## HfSiO4 (space group I4_1/amd), titanium-for-hafnium substitution complexed with a silicon antisite on the hafnium site (TiHf–SiHf), +1 charge state, S = 1/2, symmetry close to C1
DD-PBE0 on HSE06 geometries results
total hafnium spin population: -0.01 electrons
total oxygen spin population: 1.03 electrons
total silicon spin population: -0.01 electrons
total titanium spin population: 0.00 electrons

## polar orthorhombic HfO2 (space group Pca2_1), scandium-for-hafnium substitution (ScHf), net charge +1, spin quantum number 1, approx. C1 local symmetry
HSE06 hybrid DFT results
remark: a lower, rearranged state exists; the electron may be partly the host's own
total hafnium spin population: -0.06 electrons
total oxygen spin population: 2.07 electrons
total scandium spin population: -0.02 electrons

## HfZrO4 (space group Pc), oxygen self-interstitial complexed with a tungsten-for-hafnium substitution (O_i–W_Hf), spin-1/2 center of approximate C1 symmetry in the -1 charge state, polar o-phase, Hf and Zr ordered on alternate (001) planes
DD-PBE0 on HSE06 geometries results
total hafnium spin population: 0.01 electrons
total oxygen spin population: 0.20 electrons
total tungsten spin population: 0.76 electrons
total zirconium spin population: 0.03 electrons